| compound | symmetry | theory | remark | enthalpy of mixing ΔH_mix from the Fm-3m end members Mg6GeO8 and Zn6GeO8 [meV atom⁻¹] |
|---|---|---|---|---|
| tetragonal Mg2Zn4GeO8 | I4/mmm, No. 139 | PBE0 | doubtful: it includes the strain energy of another functional's geometry | -2.408 |